DFT results

| compound | space group | case | theory | result |
|---|---|---|---|---|
| Ru2NiCu | P4/mmm | Li at the Cu position (Li_{Cu}), on 1 of 9 sublattice sites | MS-B86bl | average DOS within approximately ±0.4 eV of the Fermi level 1.134 states/eV per atom |
| magnesium telluride (MgTe) | R-3m | neutral He interstitial (He_{i}), 28-atom supercell, Mg-rich conditions | r²SCAN+D3(BJ) | energy of formation 0.3 eV |